First-principles data

Rh4Ni4Fe [I4/mmm, no. 139] by DFT-r2SCAN → states at the Fermi level 1.00 per eV per atom
MoV8 [I4/mmm, no. 139] by DFT-r2SCAN → states at the Fermi level 1.32 per eV per atom
Ga5Mg6 [C2/m, no. 12] by DFT-r2SCAN → states at the Fermi level 0.34 per eV per atom
Ta3Ni4Si4 [Immm] by DFT-r2SCAN → states at the Fermi level 0.73 per eV per atom
Al7Ni5La [Imm2, no. 44] by DFT-r2SCAN → states at the Fermi level 0.35 per eV per atom
Cu2HgMnS4 [I-42m] by DFT-r2SCAN → states at the Fermi level 0.35 per eV per atom
SnCo6La12 [Im-3, no. 204] by DFT-r2SCAN → states at the Fermi level 0.63 per eV per atom
MoFe3Ir12 [P4/mmm] by DFT-r2SCAN → states at the Fermi level 0.78 per eV per atom
AlCuNb [I4mm, no. 107] by DFT-r2SCAN → states at the Fermi level 0.42 per eV per atom
GaPdRuZr [I-4m2, no. 119] by DFT-r2SCAN → states at the Fermi level 0.27 per eV per atom
Mo4W3Ta [Immm, no. 71] by DFT-r2SCAN → states at the Fermi level 0.43 per eV per atom
SrNi5B2 [Immm] by DFT-r2SCAN → states at the Fermi level 0.37 per eV per atom